Within DFT (PBEsol), the (100) surface of tetragonal MnVC (space group I-4m2) (7.9-Å-thick slab) (remark: doubtful) is found to have a work function φ of 4.61 eV.

Within BLYP, tetragonal Cs2FI (space group P4/mbm) is found to have a direction-averaged hole mass mh (harmonic mean) of 0.889 mₑ, a Hill shear modulus of 4.04 GPa, a VRH Young's modulus of 10.91 GPa, an elastic stiffness constant C11 of 18.87 GPa, an elastic stiffness constant C12 of 7.30 GPa and an elastic stiffness constant C13 of 5.60 GPa.

Within vdW-DF-cx, a nanosheet of HfSeS (remark: doubtful: it includes the strain energy of another functional's geometry) is found to have an E_mix (reference: HfS2 and HfSe2 sheets of the same type) of 1.885 meV per atom.

tetragonal diindium pentatelluride (space group I4/m) was studied in DFT (PBEsol), where its Hill shear modulus equals 15.61 GPa, its VRH Young's modulus equals 37.36 GPa, its elastic stiffness constant C11 equals 44.23 GPa, its elastic stiffness constant C12 equals 4.40 GPa, its elastic stiffness constant C13 equals 8.58 GPa and its elastic stiffness constant C33 equals 55.06 GPa.

Within DFT (PBE), a thin (110)-oriented layer of AlTa (approximately 12 Å thick, {100} in cubic notation, with cobalt replacing the outermost aluminum) is found to have an electronic density of states near the Fermi level (within about 0.2 eV) of 1.051 states/eV per atom.

Pb substituting for Sn in Heusler SnCo2V (1/8 substitution) was studied in DFT (PBE), where its electronic density of states near the Fermi level (within about 0.4 eV) equals 0.862 states/eV per atom, its total magnetization of the cell equals 24 μB and its maximum atom-resolved spin moment equals 1.057 μB.

Within PET-MAD-S 1.6 (machine-learned potential), Si substituting for As (site 1 of 5) in monoclinic Al4Ga2PAs5 (space group Cm) (1/15 substitution) is found to have a substitution energy E_sub of 1.98 eV.

A neutral N vacancy (site 2 of 2) in beta-silicon nitride (space group P63/m) (28-site supercell, μ_Si at the Si-rich limit) was studied in DFT (PBEsol), where its formation energy E_f equals 3.34 eV.

Bi substituting for Ge in zincblende SiGe (1/16 substitution) was studied in hybrid DFT (HSE06), where its calculated width of the largest electronic gap close to EF equals 0.765 eV and its calculated energy separation between the highest filled and lowest empty states equals 0.000 eV. In experiments on Si0.5Ge0.5 (alloy, amorphous), the optical gap is 1.45 eV (film, hydrogenated a-Si,Ge:H, about 50 at.% Ge, glow discharge, Tauc plot).

A neutral Hf vacancy in orthorhombic ZrHfSi2 (space group Pmn21) (32-atom supercell, referenced to the pure elements) was studied in PET-MAD-S 1.6 (machine-learned potential), where its formation energy E_f equals 3.45 eV.

In3GaPSb2As (space group Pmm2) was studied in DFT (r2SCAN), where its calculated band gap equals 0.00 eV.

The (0001) surface of 2H-silver (9.7-Å-thick slab) was studied in WC (remark: doubtful: it includes the strain energy of another functional's geometry), where its surface energy γ equals 0.97 J m-2. As measured, Ag (Fm-3m) has a mean surface energy of 1.13 J/m² (solid-vapor interface).

A neutral native P interstitial in rhombohedral indium triphosphide (space group R-3m) (32-site supercell, μ_In at the In-rich limit) was studied in PBE+D3(BJ) (remark: doubtful: it includes the strain energy of another functional's geometry), where its formation energy E_f equals 1.94 eV.

Within DFT (PBE), the (010) surface of orthorhombic TaVO4 (space group Cmmm) (6.7-Å-thick slab) is found to have an electronic density of states near the Fermi level (within about 0.2 eV) of 0.500 states/eV per atom, a spin polarization around the Fermi energy of 100 % and a maximum atom-resolved spin moment of 1.745 μB.

monoclinic W2Se3Te (space group C2/m) was studied in PBE+D3(BJ) (remark: doubtful), where its electron effective mass m* equals 0.50 mₑ.

Within DFT (PBE), the (111) surface of cubic manganese (space group Fm-3m) (6.1-Å-thick slab) (remark: doubtful) is found to have a work function φ of 5.12 eV. Experiment gives Mn (bcc) a work function of 4.1 eV.

The (010) surface of monoclinic SnGeSiN4 (space group P21/m) (7.9-Å-thick slab) was studied in DFT (r2SCAN), where its calculated Eg^dir equals 0.469 eV.

Within DFT (PBEsol), orthorhombic TiZrPbSrO6 (space group Pmm2) is found to have an average volume per atom of 13.3 A^3/atom.

A nanosheet of rhombohedral WSSe (space group R3m) (1 monolayer) was studied in DFT (r2SCAN), where its direction-averaged hole mass mh (harmonic mean) equals 0.471 mₑ.

Within r²SCAN+D3(BJ), the (010) surface of monoclinic GaInAs2 (space group Cm) (6.2-Å-thick slab) (remark: doubtful: it includes the strain energy of another functional's geometry) is found to have a surface energy γ of 0.78 J m-2.

The (100) surface of t-zirconium dioxide (10.8-Å-thick slab) was studied in DFT (PBE), where its calculated Eg^dir equals 3.562 eV. In the lab, ZrO2 (tetragonal, P42/nmc) shows a smallest direct gap of 5.87 eV (film, nanostructure, 5 nm layers in Al2O3 nanolaminate, Al2O3 absorption subtracted, optical transmission and reflection).

The (100) surface of orthorhombic strontium chloride (space group Pnnm) (16.5-Å-thick slab) was studied in HSE06@PBE, where its calculated Eg^dir equals 6.383 eV. In the lab, bulk SrCl2 (Fm-3m) shows a band gap of 7.5 eV.

A neutral Nb vacancy in rhombohedral NbCu3Se3S (space group R3m) (32-atom simulation cell) was studied in DFT (PBE), where its total magnetization of the cell equals 1 μB and its maximum atom-resolved spin moment equals 0.101 μB.

A nanosheet of boron nitride (with +1.6% equibiaxial strain applied in the sheet plane) was studied in DFT (LDA), where its E_vac − E_CBM equals 1.79 eV.